Calculated properties

H interstitial in low-density amorphous InGaZnO₄ (5.53 g/cm³) (site mean) was studied in HISS + transition-state theory with r2SCAN prefactors (remark: a learned potential made the glass; not checked against measurements; only 10 of 32 sites gave a value; in r2SCAN it would probably ionise first at some sites; a larger cell would probably lower r2SCAN's barrier at some sites), where its log10 rate constant (s⁻¹) at 100 °C for transfer of H from metal to oxygen forming OH, lowest-barrier path, charge state -1 equals -3.8, its log10 rate constant (s⁻¹) at 250 °C for transfer of H from metal to oxygen forming OH, lowest-barrier path, charge state -1 equals 1.1 and its log10 rate constant (s⁻¹) at 400 °C for transfer of H from metal to oxygen forming OH, lowest-barrier path, charge state -1 equals 3.8.